DFT results

crystal; system; functional; remark; result
reaction Cu(dmap)2* → Cu(dmap)* + dmap* on Al-terminated θ-CuAl2(001) precovered with 15.9 Al per nm²; 1.83 nm² cell, dmap: 1-dimethylamino-2-propoxide; harmonic transition-state theory on optB88-vdW//rev-vdW-DF2; "the same calculation in rev-vdW-DF2 missed its lab check on clean surfaces' barriers; the surface itself rearranges; may be too fast, as any rise to the separated fragments isn't counted"; log10 of the probability of reaction per surface impingement from the gas at 300 °C 0.0
cubic diamond (carbon); Y_{C}, charge -1, no free-carrier scattering, 1e20 defects/cm³; r2SCAN + T-matrix and Boltzmann transport; this method missed its lab check on dopants that give free carriers; "phonon thermal conductivity kph at room temperature for a Casimir length of 20 nm 58.8 W m-1 K-1; phonon thermal conductivity kph at room temperature for a Casimir length of 100 nm 148 W m-1 K-1; phonon thermal conductivity kph at room temperature for a Casimir length of 1000 nm 263 W m-1 K-1"
a-In–Ga–Zn–O with cation ratio In:Ga:Zn = 4:2:3; In atom (bonded to 6 O at 2.14 to 2.34 Å), defect-free, quenched sample 5; r2SCAN with semicore states; "such values missed their lab check, which had only other elements; a learned potential made the glass"; ¹¹⁵In quadrupolar coupling constant C_Q -195 MHz
polar orthorhombic (Pca21) HfO2 with Y on 12.5% of the cation sites and F on 6.25% of the anion sites; stress-free, one quasi-random Hf28Y4O60F4 cell, uniform polarization reversal with the polar and spacer layers swapping roles; r2SCAN meta-GGA; "the same calculation in r2SCAN+rVV10 missed its lab check; another path to the same state is lower; real films switch at far lower fields"; "ideal coercive field from the steepest point of the switching energy profile, forward 17.0 MV/cm; intrinsic Ec from the steepest slope of the path (backward) 13.6 MV/cm"